DFT results

When the (10-10) surface of 2H delafossite AlAuO2 (against: TiO2) is calculated with band alignment (HSE06, as a correction to r2SCAN+rVV10), the ΔEc vs rutile TiO2 (HSE06, most stable face) is 1.25 eV, the hole barrier height from rutile TiO2 (HSE06) is -2.84 eV and the HSE06 minimum band offset relative to rutile TiO2 is -2.84 eV.
When the (110) surface of CuGaSiTe4 (I-4) (against: TiO2) is calculated with band alignment (HSE06, as a correction to r2SCAN+rVV10), the ΔEc vs rutile TiO2 (HSE06, most stable face) is 0.85 eV, the hole barrier height from rutile TiO2 (HSE06) is -2.68 eV and the HSE06 minimum band offset relative to rutile TiO2 is -2.68 eV.